Calculated properties

Task: estimate the RPBE result for monoclinic Ag3Mg8Al3S14 (space group P2_1) (compare: mixture).
Answer: RPBE equilibrium volume 23.57 A^3/atom and formation energy computed using the RPBE functional -1.108 eV/atom

Task: estimate the DFT-r2SCAN result for tetragonal PtHf2O6 (space group P4_2/mnm).
Answer: mean atomic volume 12.1 A^3/atom

Task: estimate the DFT-r2SCAN result for orthorhombic Gd2Au (space group Pnma).
Answer: crystal density 10.46 g/cm³, energy relative to competing phases -26 meV per atom, E_coh 4.44 eV/atom and density of states at the Fermi level 0.74 per eV per atom

Q: What does r2SCAN+rVV10 give for monoclinic K2CaZrSe4 (space group C2/c)?
A: The crystal density is 3.97 g/cm³, the energy relative to competing phases is -20 meV per atom and the E_coh is 4.40 eV/atom.

Q: What does r2SCAN+rVV10 give for trigonal Si4BiAs5 (space group P-3m1)?
A: The energy relative to competing phases is 59 meV per atom.

Q: What does DFT-HSE06 give for LiMn2SbO6 (space group R3)?
A: The HSE06 band gap is 2.44 eV.

Task: estimate the r2SCAN+rVV10 result for tetragonal Hg4AsI (space group P4/nbm).
Answer: crystal density 9.20 g/cm³, energy relative to competing phases 106 meV per atom, E_coh 1.26 eV/atom and density of states at the Fermi level 0.11 per eV per atom

Task: estimate the DFT-r2SCAN result for cubic Tl2SnF6 (space group Fm-3m).
Answer: mean atomic volume 18.2 A^3/atom